[LDA] wurtzite GaAs [P63mc], -2.25% uniaxial strain along [11-20], other dimensions held: mean electron mass = 0.04 electron masses [measured: unstrained GaAs (phase not stated): electron mass = 0.067 m_e (isotropic)]
[PBEsol] Be3ZnO3Se [Pm], -1.5% uniaxial strain along [100]: mean electron mass = 0.38 electron masses
[PBEsol] Zr2La2O7 pyrochlore, uniaxial strain ∥ [111]: -0.5%: mean electron mass = 0.97 electron masses
[PBEsol] trigonal Al2GaIn3N6 [P3m1]: mean electron mass = 0.11 electron masses
[revPBE+D3(BJ)] monoclinic InGa5P4As2 [Cm]: mean electron mass = 0.09 electron masses
[PBE+D3] tetragonal Al2GaPAs2 [I-4m2], at 2 GPa (remark: doubtful): mean electron mass = 0.34 electron masses
[r2SCAN] cubic BiLi3, uniaxial strain ∥ [111]: -0.75%: mean electron mass = 0.33 electron masses
[PBE] tetragonal PbSi9 [I-4]: mean electron mass = 0.27 electron masses